First-principles data

compound, space group, functional, computed energy band gap [eV]
Mg4PtCu3, P4/mmm, LAK, 0.00